- Li (space group Cmcm, #63): PBEsol volumetric mass density 0.570 g/cm³, average nearest-neighbour interatomic distance 3.052 Å, mean interatomic distance between lithium and its 12 nearest neighbouring atoms 3.059 Å; vs experiment: Li (bc cubic, Im-3m): density = 0.534 g/cm³ (293 K)
- Cs₂TeBrCl₅ (space group I4mm, #107): PBEsol volumetric mass density 3.716 g/cm³, average nearest-neighbour interatomic distance 2.822 Å, a 7.464 Å, c lattice constant 10.44 Å, mean Cl NN distance 2.546 Å, mean Br NN distance 2.702 Å
- NaLi₂N₃O₆ (space group Imm2, #44): PBEsol volumetric mass density 2.168 g/cm³, average nearest-neighbour interatomic distance 1.510 Å, a 5.156 Å, b-axis length 9.891 Å, c lattice constant 5.253 Å, mean interatomic distance between sodium and its 7 nearest neighbouring atoms 2.405 Å
- Ta₃NbCr₂N₆ (space group P3, #143): PBEsol volumetric mass density 10.81 g/cm³, average nearest-neighbour interatomic distance 2.006 Å, a 5.084 Å, c lattice constant 5.652 Å, mean interatomic distance between niobium and its 3 nearest neighbouring atoms 2.131 Å, mean interatomic distance between chromium and its 3 nearest neighbouring atoms 1.990 Å
- Al4As3PO16 (space group I-4): PBE volumetric mass density 2.562 g/cm³, average nearest-neighbour interatomic distance 1.687 Å, a 7.267 Å, c lattice constant 15.21 Å, mean interatomic distance between arsenic and its 4 nearest neighbouring atoms 1.715 Å, mean interatomic distance between phosphorus and its 4 nearest neighbouring atoms 1.545 Å
- AlIn₂Ga₃As₆ (space group P31m, #157): PBEsol volumetric mass density 5.153 g/cm³, average nearest-neighbour interatomic distance 2.481 Å, a 7.098 Å, c lattice constant 6.760 Å, mean interatomic distance between indium and its 4 nearest neighbouring atoms 2.604 Å, mean interatomic distance between aluminum and its 4 nearest neighbouring atoms 2.441 Å
- Mg₃Zn₂CdTe₆ (space group Cm, #8): PBEsol volumetric mass density 4.737 g/cm³, average nearest-neighbour interatomic distance 2.694 Å, a 7.729 Å, b-axis length 13.39 Å, c lattice constant 7.764 Å, angle β between the conventional lattice vectors a and c 109.3 deg
- HfTaW₂O₈ (space group P1̄, #2): PBEsol volumetric mass density 10.23 g/cm³, average nearest-neighbour interatomic distance 1.996 Å, a 4.925 Å, b-axis length 5.701 Å, c lattice constant 5.703 Å, mean interatomic distance between tungsten and its 6 nearest neighbouring atoms 2.015 Å
- Ca₂ZrTiO₆ (space group I4/m, #87): LDA volumetric mass density 4.473 g/cm³, average nearest-neighbour interatomic distance 2.039 Å, a 5.431 Å, c lattice constant 7.936 Å, mean interatomic distance between calcium and its 8 nearest neighbouring atoms 2.563 Å
- TaNbSe8 (space group P422): PBEsol volumetric mass density 6.831 g/cm³, average nearest-neighbour interatomic distance 2.559 Å, a 5.885 Å, c lattice constant 6.357 Å, mean interatomic distance between selenium and its 5 nearest neighbouring atoms 2.778 Å
- Sn2PbSiGe4 (space group Pm): r2SCAN volumetric mass density 5.762 g/cm³, average nearest-neighbour interatomic distance 2.552 Å, a 7.021 Å, b-axis length 4.253 Å, c lattice constant 7.366 Å, angle β between the conventional lattice vectors a and c 90.04 deg
- Ba₂SiGe₃ (space group Imm2, #44): PBEsol volumetric mass density 5.399 g/cm³, average nearest-neighbour interatomic distance 2.743 Å, a 4.635 Å, b-axis length 4.767 Å, c lattice constant 14.49 Å, mean interatomic distance between germanium and its 3 nearest neighbouring atoms 2.580 Å